Task: estimate the GW (G₀W₀@PBE) result for half-Heusler LiMgAs (+1.5% uniaxial strain along [001], other dimensions held).
Answer: calculated VBM–CBM gap 2.00 eV